Calculated properties

With PBEsol+DMFT, we obtain for tetragonal BiGaNi$_{2}$Hf$_{2}$ [P-4m2] a calculated electronic band gap of 0.00 eV. With MN12-SX, we obtain for rhombohedral C$_{5}$As$_{4}$ [R3c] (at 4 gigapascals) a calculated electronic band gap of 0.00 eV.